DFT results

NbZr3N4 (#166), (11-20) slab, 6.4 Å film by HISS (remark: doubtful: it includes the strain energy of another functional's geometry) → specific surface energy 2.88 J/m²
Sr2NiCu (R3m), (11-20) surface, 4.2 Å film by GGA-PBEsol → specific surface energy 0.74 J/m²
Ta2WMo2 (Fmm2), (010) surface, 4.6 Å film by r²SCAN → specific surface energy 2.89 J/m²
Ag8Sc (#139), (1 0 0) slab, 8.6 Å film by optB88-vdW (remark: doubtful: it includes the strain energy of another functional's geometry) → specific surface energy 1.08 J/m²
Sn2AuPdSr (#129), (1 0 0) slab, 9.3 Å film by r2SCAN+SOC (remark: doubtful: it includes the strain energy of another functional's geometry) → specific surface energy 0.77 J/m²
Cu4Ag5 (#42), (0 1 0) slab, 17.6 Å film by r2SCAN+SOC (remark: doubtful: it includes the strain energy of another functional's geometry) → specific surface energy 1.09 J/m²
NbPdSi (Pnma), (010) surface, 3.7 Å film by HSE (remark: doubtful: it includes the strain energy of another functional's geometry) → specific surface energy 2.19 J/m²
TlHgYMg (#216), (1 1 0) slab, 12.7 Å film by GGA-PBEsol → specific surface energy 0.79 J/m²
Ni3Co2 (#139), (1 1 0) slab, 3.4 Å film by HSEsol (remark: doubtful: it includes the strain energy of another functional's geometry) → specific surface energy 2.04 J/m²
Zr3O (#182), (11-20) slab, 8.4 Å film by r²SCAN → specific surface energy 2.33 J/m²
RhNiCu2 (I-4m2), (100) surface, 7.3 Å film by DFT-LDA (remark: doubtful: it includes the strain energy of another functional's geometry) → specific surface energy 2.61 J/m²
Sc5SnBi4 (I4/m), (001) surface, 8.9 Å film by HSE (remark: doubtful: it includes the strain energy of another functional's geometry) → specific surface energy 0.59 J/m²
AuAgCuIn3 (C2/m), (110) surface, 4.7 Å film by r2SCAN+SOC (remark: doubtful: it includes the strain energy of another functional's geometry) → specific surface energy 0.58 J/m²
AuPdV (#107), (1 1 0) slab, 13.6 Å film by GGA-PBEsol (remark: doubtful) → specific surface energy 1.92 J/m²
ZrNb4Mn5 (P4/mmm), (101) surface, 6.0 Å film by HSE (remark: doubtful: it includes the strain energy of another functional's geometry) → specific surface energy 1.56 J/m²
Al4Co3 (#166), (10-11) slab, 3.4 Å film by optB86b-vdW+SOC (remark: doubtful: it includes the strain energy of another functional's geometry) → specific surface energy 2.31 J/m²
Ni3Co4Ir (#156), (11-20) slab, 6.3 Å film by MACE-MPA-0 (machine-learned potential) → specific surface energy 2.45 J/m²
NiHf2C (#63), (1 1 0) slab, 9.8 Å film by HSE (remark: doubtful: it includes the strain energy of another functional's geometry) → specific surface energy 2.70 J/m²
PdRbCsSe2 (#44), (0 1 0) slab, 19.0 Å film by GGA-PBEsol → specific surface energy 0.40 J/m²
BaH4O2Br2 (#15), (0 0 1) slab, 3.8 Å film by MACE-MPA-0+D3(BJ) (machine-learned potential) → specific surface energy 0.34 J/m²
Cu3Au5 (#123), (1 1 0) slab, 4.0 Å film by EAM (force field) → specific surface energy 1.25 J/m²
Pt2KCsO4 (#38), (0 1 0) slab, 12.7 Å film by r²SCAN → specific surface energy 0.16 J/m²
AgScF4 (#14), (0 1 0) slab, 10.3 Å film by r²SCAN (remark: doubtful: it includes the strain energy of another functional's geometry) → specific surface energy 0.67 J/m²
Rh2WMg (#123), (1 1 0) slab, 4.0 Å film by PET-OMat-S (machine-learned potential) → specific surface energy 2.22 J/m²